PBE predicts that Sn2Ge2SeTe3 (space group Cm) has an electron band mass of 0.21 m_0. PET-OMAD-S (machine-learned potential) gives BaSr2Ge3O9 (space group P4/mmm) (+4.5% (110) biaxial strain) a V/N of 12 Å3/atom. HSE06@PBE gives PbZrO3 (space group Amm2) (-1.5% biaxial strain in the (100) plane) a theoretical E_g of 3.6 eV. PBEsol gives willemite-II Si3N4 (space group I-43d) a relative energy vs. the P31c polymorph of 81.42 meV/atom.